Simulation summary

We ran ωB97M-V//ωB97X-D3(BJ) on gaseous MnCp(CO)(NH3) (name: ammine(carbonyl)(cyclopentadienyl)manganese) (remark: the singlet is spin-contaminated, so the true gap is probably about twice this; a ground state's spin is unsure) and found that its electronic energy of the singlet relative to the triplet is 0.35 eV.

When gaseous Ru(CO)2(tBu-dad) (name: dicarbonyl(1,4-di-tert-butyl-1,4-diazabutadiene)ruthenium) is calculated with PBE0-D3(BJ)//ωB97X-D3(BJ) (remark: the singlet is spin-contaminated, so the true gap is probably about twice this; a ground state's spin is unsure), the electronic energy of the singlet relative to the triplet is 0.03 eV.